Computed values

Q: What does r²SCAN with HSE06 band edges give for Nd incorporated on the Hg sublattice in HgMg4S5 (space group R3m) (in the growth that favours it most) (remark: further charges may be stable)?
A: The formation energy with Fermi level at valence band top (charge +1) is 0.08 eV and the formation energy with Fermi level at valence band top (charge -1) is 4.33 eV.

Task: estimate the r²SCAN with HSE06 band edges result for C on O's site in WO3 (space group P21/c) (site 4e at 0.25 0.18 0.49, in the growth that favours it most).
Answer: formation energy with Fermi level at valence band top (charge +4) -7.14 eV